{"formula": "Li2UO4", "sg": "C2/m", "case": "temperature: 300", "xc": "Boltzmann equation in r2SCAN", "BTE-calculated mean phonon thermal conductivity κ_ph at 300 K using the r²SCAN functional [W/(m K)]": 13.06, "relative coherence contribution to the lattice thermal conductivity at 300 K (BTE, r2SCAN) [%]": 2}
{"formula": "LiGe", "sg": "I4₁/amd", "xc": "r2SCAN", "E_f [eV atom⁻¹]": -0.27}
{"formula": "LiBeAs", "sg": "P4/nmm", "xc": "r2SCAN, of the electrons alone", "refr. index": 2.843, "linear birefringence": 0.319}
{"formula": "ThCuAsO", "sg": "P4/nmm", "xc": "r2SCAN", "D_calc [g/cm³]": 9.66, "energy relative to the most stable decomposition products [meV per atom]": -61, "cohesive energy [eV atom⁻¹]": 6.00, "Fermi-level density of states [per eV per atom]": 0.03}
{"formula": "NaSi2BO6", "sg": "P43", "xc": "r2SCAN", "electronic dielectric constant": 2.42, "min. optical phonon freq. [cm-1]": 68, "highest zone-centre phonon wavenumber with the longitudinal-optical (LO) correction [cm-1]": 1226, "width of the negative-permittivity region between 770 and 1250 cm⁻¹ [cm-1]": 145}
{"formula": "Li3ReO5", "sg": "P21", "xc": "r2SCAN", "E_f [eV atom⁻¹]": -2.03}
{"formula": "Ti₂TaB₄", "sg": "Pmm2", "xc": "r2SCAN", "volume [A^3/atom]": 9.8}
{"formula": "NaLiCu2Te2", "sg": "R3m", "xc": "HSE06", "volume [A^3/atom]": 21.7}
{"formula": "Ba2BiSbO6", "sg": "C2/m", "xc": "r2SCAN", "r2SCAN high-frequency relative permittivity": 4.90}
{"formula": "LiBeH₃", "sg": "C2", "xc": "r2SCAN", "net magnetization [Bohr magnetons per atom]": 0.00}
{"formula": "Mg₂ZnPN", "sg": "P4/mmm", "xc": "r2SCAN", "conduction-band effective mass [m0]": 0.19}
{"formula": "Na₃VSeS₃", "sg": "Cc", "xc": "r2SCAN+rVV10", "E_f [eV atom⁻¹]": -1.19}